## Ti2Al5Ag (Amm2, #38)
PBEsol results
magnetic moment: 0.01 Bohr magnetons per atom

## Au2RuBr6 (R-3, #148)
r²SCAN results
magnetic moment: 0.21 Bohr magnetons per atom

## B2 CoFe (Pm-3m, #221)
LDA results
magnetic moment: 2.16 Bohr magnetons per atom
observed: saturation moment per atom = 2.5 μB (ordered CsCl type, 298 K, atomically ordered, approximate value)

## Mn6AlGa2Si3 (Immm, #71)
r²SCAN results
magnetic moment: 1.22 Bohr magnetons per atom

## MnIrCoGe (F-43m), at 9 GPa
r2SCAN-L results
magnetic moment: 1.25 Bohr magnetons per atom

## FeCo2Sb (I4/mmm)
HSE06 results
remark: doubtful: it relaxed to a cell whose proportions differ from the given one's by over 8%
magnetic moment: 1.69 Bohr magnetons per atom

## alpha-Sr2VO4, +3% biaxial strain in the (001) plane
r2SCAN+SOC results
magnetic moment: 0.14 Bohr magnetons per atom

## CoSi2 (P4/mmm, #123)
rVV10 results
magnetic moment: 0.08 Bohr magnetons per atom

## θ-MnN (I4/mmm), +3% uniaxial strain along [110], other dimensions held
HSE06 results
magnetic moment: 0.00 Bohr magnetons per atom

## BaMn2PbGe (Cmcm, #63)
PBEsol+SOC results
remark: not the ground state
magnetic moment: 1.32 Bohr magnetons per atom

## full-Heusler MnRh2Sn
HSE12 results
magnetic moment: 1.28 Bohr magnetons per atom
observed: saturation moment per atom = 0.775 μB (Heusler, 5 K)

## La2CrMoO8 (C2, #5)
AM05 results
magnetic moment: 0.17 Bohr magnetons per atom

## L12 Mn3Ge (Pm-3m, #221), +2.4% uniaxial strain along [001], other dimensions held
HSE06 results
magnetic moment: 3.23 Bohr magnetons per atom
observed: unstrained Mn3Ge (D0_22, I4/mmm): saturation moment per atom = 0.23 μB (298 K, composition Mn3.4Ge)

## L12 Fe3Ga (Pm-3m), +4.5% shear strain between [001] and [110]
r2SCAN+rVV10 results
magnetic moment: 1.81 Bohr magnetons per atom

## TaRuPt4 (F-43m, #216)
HSE06 results
magnetic moment: 0.23 Bohr magnetons per atom

## Mg3NiO4 (Pm-3m), +3% uniaxial strain along [110], other dimensions held
SCAN+rVV10 results
magnetic moment: 0.00 Bohr magnetons per atom